Calculated properties

Crystal  Symmetry  Theory  Result  experiment
TiGeO4  Pmmm  r²SCAN  density 5.16 g/cm³; energy above competing phases 21 meV/atom; cohesive energy 5.87 eV/atom  -
Ge₂As₂Te₅  P3̄m1, #164  optB86b-vdW  density 6.26 g/cm³; energy above competing phases 9 meV/atom  density = 6.3 g/cm³ (trigonal, X-ray density)